TM predicts that CuAg (P6₃/mmc) has a V/N of 16 Å3/atom.
TM predicts that Al2SnSe (I-42d) (+3% biaxial strain in the (110) plane) has a V/N of 27 Å3/atom.